Calculated properties

the reaction Al(CH3)3I* → Al(CH3)2I* + CH3* on Al/Cu-terminated θ-CuAl2(101) / harmonic transition-state theory on optB88-vdW//rev-vdW-DF2 (remark: the same calculation in rev-vdW-DF2 missed its lab check on barriers; an adsorbate has partly split) / 300 °C reverse rate constant per site at unit coverages, log10(k/s⁻¹) 2.9